Formula	Space group	Case	Theory	Remark	Electron band mass [mₑ]
ordered WS1.5Se0.5	P3m1, #156	+3% uniaxial strain parallel to [11-20]	PBE+D3(BJ)	-	0.43
SrPbTi2O6	I4mm, #107	-	PBE+U	doubtful	0.79
ordered LiTa0.5Nb0.5O3	R-3, #148	+1% uniaxial strain parallel to [1-100]	PBEsol	doubtful	0.60
ordered Cs0.5Rb0.5MgI3	P-6m2, #187	-	PBE	-	0.60
AgZn2GaS4	Pmn21, #31	-	PBEsol	-	0.15
TaSbO5	Cmcm, #63	-	r2SCAN	-	0.43
Ge3HfO8	C2/m	-	r2SCAN	-	0.31
ordered Na0.5Li0.5MgF3	Amm2, #38	pressurized to 5 GPa	MS2	-	0.57
ordered Hf0.75Zr0.25O2	Pm-3m, #221	-	r2SCAN+rVV10	-	0.89
Ge4SSe2Te	Pm	-	GLLB-SC	doubtful: the k-points may have missed a band edge, or a crossing of bands	0.29
β-NaS	P63/mmc	+3% biaxial strain in the (0001) plane, other dimensions held	PBE	-	0.57
thallium tantalum selenide	I-43m, #217	-	r2SCAN+rVV10	-	0.56
NaSr2O6Br	Fm-3m, #225	-	SCAN	-	0.53
PbPN3	Amm2	-	PBE	-	0.27
ordered Cd0.6Zn0.4S0.6Se0.4	R3m, #160	-3% uniaxial strain parallel to [1-100]	PBEsol	-	0.10
Al6PAs3Sb2	P3m1	+0.8% biaxial strain in the (10-10) plane	PBE	doubtful: the gap is so narrow that the bands may be inverted	0.13
WGePbO6	P2, #3	-	PBEsol	-	1.39
Ba2BiTaO6	Fm-3m, #225	-	PBE	-	0.78
vanadium oxytrifluoride	Pnc2, #30	-	PBE	doubtful	5.41
3R-tungsten disulfide	-	-	LDA	-	0.50
Sc3InAl3N7	I4mm, #107	[110], [001] shear strain component = +4.5%	PBEsol	doubtful: the gap is so narrow that the bands may be inverted	0.25
Ta2O5	Cmmm	-0.8% uniaxial strain along [100]	r2SCAN	doubtful	0.43
CdSnO3	C2/m	-	r2SCAN	-	0.21
magnesium titanate	I4/mcm, #140	-	LDA	-	0.75